Calculations on Al(CH3CH(CH2)CH3)2(iPr-amd) adsorbed on Al-terminated Ni2Al3(10-11) (iPr-amd: N,N'-diisopropylacetamidinate) with optB88-vdW//rev-vdW-DF2 (remark: the same calculation in rev-vdW-DF2 missed its lab check; some starts fell apart, so it may be short-lived) yield an adsorption energy (negative if bound) of -1.84 eV and a formation energy (against Al(s), CH4(g), NH3(g) and H2(g)) of 8.28 eV.

With r2SCAN+rVV10//rev-vdW-DF2, we obtain for CoCp(CO)2 adsorbed on Si-terminated CoSi2(111) precovered with 8.1 Cl per nm² (1.49 nm² cell) (remark: the same calculation in rev-vdW-DF2 missed its lab check on clean surfaces; the surface itself rearranges) an adsorption energy (negative if bound) of -0.54 eV.

With optB88-vdW//rev-vdW-DF2, we obtain for F adatom on Si-precovered (13.7 per nm²), Si-terminated NbSi<sub>2</sub>(10-12) (1.53 nm² cell) (remark: the same calculation in rev-vdW-DF2 missed its lab check on clean surfaces; the surface itself rearranges; the layer has a lower arrangement that the search missed) an adsorption energy (negative if bound) of -5.52 eV and a change in adsorption energy from the clean surface (positive if weaker) of -0.39 eV.

With r2SCAN+rVV10//rev-vdW-DF2, we obtain for CH₃-precovered Rh(211) (7.9 CH₃ per nm²) with adsorbed RhCl(PF₃)₂ (1.78 nm² cell) (remark: the same calculation in rev-vdW-DF2 missed its lab check on clean surfaces; the layer rearranges into a higher form than its reference, and a lower one may exist; a pose with a barely broken bond is lower; an adsorbed state may be short-lived; the search may have missed a lower arrangement of the layer; the slab's lower magnetic state isn't used) an adsorption energy (negative if bound) of -1.61 eV.

Calculations on PF3 adsorbed on Si-terminated PtSi(011) (axes b < a < c) precovered with 10.1 Si per nm² (1.58 nm² cell) with RPBE//rev-vdW-DF2 (remark: the same calculation in rev-vdW-DF2 missed its lab check on clean surfaces) yield an adsorption energy (negative if bound) of 0.15 eV.

Calculations on adsorbed SiH<sub>3</sub>Cl on Si-terminated Mo<sub>3</sub>Si(110) carrying 7.4 pre-adsorbed Br per nm² (1.35 nm² cell) with rev-vdW-DF2 (remark: this method missed its lab check on clean surfaces) yield an adsorption energy (negative if bound) of -0.26 eV.

Calculations on Ir(C<sub>2</sub>H<sub>4</sub>)<sub>2</sub>(O2C5H7) adsorbed on Zn-precovered Ir(111) at 15.5 Zn nm⁻² (1.61 nm² cell, acac: acetylacetonate) with RPBE//rev-vdW-DF2 (remark: the same calculation in rev-vdW-DF2 missed its lab check on clean surfaces) yield an adsorption energy (negative if bound) of 0.45 eV.

Calculations on RhCl(CO)2 adsorbed on Al/Rh-terminated RhAl(110) precovered with 5.9 Cl per nm² (1.01 nm² cell) with optB88-vdW//rev-vdW-DF2 (remark: the same calculation in rev-vdW-DF2 missed its lab check on clean surfaces; an adsorbed state may be short-lived) yield an adsorption energy (negative if bound) of -2.18 eV.

With rev-vdW-DF2, we obtain for TaCl<sub>5</sub> adsorbed on the N(CH<sub>3</sub>)<sub>2</sub>-precovered Si-terminated TaSi<sub>2</sub>(10-12) surface (3.9 N(CH<sub>3</sub>)<sub>2</sub>/nm²) (1.53 nm² cell) (remark: this method missed its lab check on clean surfaces) an adsorption energy (negative if bound) of -0.65 eV.

With RPBE-D3//r2SCAN+rVV10, we obtain for Pt(MeCp)Me3 adsorbed on fluorinated rutile SnO2(110), with 4.7 terminal F and 4.7 bridging F per nm² (coverage 0.78 per nm², intact) (remark: not checked against measurements; the gap nearly closes, so it's sensitive to the cell and method; depends on the slab's thickness) an adsorption energy (negative if bound) of -1.37 eV.

With rev-vdW-DF2//r2SCAN+rVV10, we obtain for CoCp2 adsorbed on bare β-Ga2O3(010) (coverage 0.73 per nm², intact) (remark: not checked against measurements; the surface is metastable, as it has a lower form; at best metastable, as a reacted form is lower in r2SCAN+rVV10) an adsorption energy (negative if bound) of -1.38 eV.

Calculations on aniline adsorbed on fluorinated α-Al2O3(1-102), with 8.2 terminal F and 8.2 bridging F per nm² (coverage 0.82 per nm², intact) with RPBE-D3//r2SCAN+rVV10 (remark: not checked against measurements; the surface is metastable, as it has a lower form; a bond of the surface opens) yield an adsorption energy (negative if bound) of -2.10 eV.

With r2SCAN+rVV10//rev-vdW-DF2, we obtain for PF3 adsorbed on Ni-terminated δ-Ni2Si(100) (axes b < a < c) precovered with 15.3 Si per nm² (1.05 nm² cell) (remark: the same calculation in rev-vdW-DF2 missed its lab check on clean surfaces) an adsorption energy (negative if bound) of -0.36 eV.

Calculations on ZnEt2 adsorbed on bare monoclinic WO3(001) (coverage 0.92 per nm², intact) with RPBE-D3//r2SCAN+rVV10 (remark: not checked against measurements; the gap nearly closes, so it's sensitive to the cell and method; at best metastable, as a reacted form is lower in r2SCAN+rVV10) yield an adsorption energy (negative if bound) of -0.92 eV.

With optB88-vdW//rev-vdW-DF2, we obtain for H<sub>2</sub>(ads) on NH-precovered Mo(110) with a NH areal density of 12.5 × 10^14 cm⁻² (1.12 nm² cell) (remark: the same calculation in rev-vdW-DF2 missed its lab check on clean surfaces) an adsorption energy (negative if bound) of -0.12 eV.

Calculations on CF<sub>4</sub> adsorbed at the hydroxylated (111) facet of bixbyite-structured In<sub>2</sub>O<sub>3</sub> bearing 3.4 bridging OH groups per nm² (coverage 0.56 per nm², intact) with RPBE-D3//r2SCAN+rVV10 (remark: not checked against measurements) yield an adsorption energy (negative if bound) of -0.12 eV.

Calculations on SiF<sub>4</sub> on fluorinated cubic bixbyite Y<sub>2</sub>O<sub>3</sub>(111) with F_br at 3.1 nm⁻² (coverage 0.52 per nm², intact) with r2SCAN+rVV10 in VASP (remark: not checked against measurements) yield an adsorption energy (negative if bound) of -2.23 eV.

With RPBE-D3//r2SCAN+rVV10, we obtain for MgCp2 adsorbed on GaN(0001), with OH on three in four of the top Ga atoms and H2O on the rest (coverage 0.95 per nm², intact) (remark: not checked against measurements; partly dissociated, with a bond stretched by over 18%; the gap nearly closes, so it's sensitive to the cell and method; the slab has an unscreened polarization field; the surface is metastable, as it has a lower form; a bond of the surface opens) an adsorption energy (negative if bound) of -1.02 eV.

Calculations on GaMe3 adsorbed on β-Si3N4(10-10) with 4.5 NH2 and 4.5 NH per nm² (coverage 0.76 per nm², intact) with rev-vdW-DF2//r2SCAN+rVV10 (remark: not checked against measurements) yield an adsorption energy (negative if bound) of -1.05 eV.

Calculations on AlMe2(OiPr) adsorbed on bare hexagonal La2O3(0001) (coverage 0.83 per nm², intact) with HSE06-D3//r2SCAN+rVV10 (remark: not checked against measurements; counts from the monomer, though the vapour can be largely dimers) yield an adsorption energy (negative if bound) of -3.45 eV.

With RPBE//rev-vdW-DF2, we obtain for HI(ads) on CH<sub>2</sub>CHCHCH<sub>2</sub>-precovered Ru(0001) with a CH<sub>2</sub>CHCHCH<sub>2</sub> areal density of 2.0 × 10^14 cm⁻² (1.02 nm² cell) (remark: the same calculation in rev-vdW-DF2 missed its lab check on clean surfaces) an adsorption energy (negative if bound) of 0.05 eV.

With optB88-vdW//rev-vdW-DF2, we obtain for MoH2Cp2 adsorbed on Si-terminated tetragonal MoSi2(112) precovered with 3.0 (Cp) per nm² (1.65 nm² cell) (remark: the same calculation in rev-vdW-DF2 missed its lab check on clean surfaces; the search may have missed a lower arrangement of the layer) an adsorption energy (negative if bound) of -1.17 eV.

Calculations on adsorbed WF<sub>6</sub> on clean ZrN(100) (coverage 0.73 per nm², intact) with rev-vdW-DF2 (remark: the same calculation in r2SCAN+rVV10 missed its lab check) yield an adsorption energy (negative if bound) of -4.39 eV.

With rev-vdW-DF2//r2SCAN+rVV10, we obtain for acetic acid adsorbed on α-cristobalite SiO2(101) with 4.9 Si-H per nm² (coverage 0.61 per nm², intact) (remark: not checked against measurements; at best metastable, as a reacted form is lower in r2SCAN+rVV10) an adsorption energy (negative if bound) of -0.34 eV.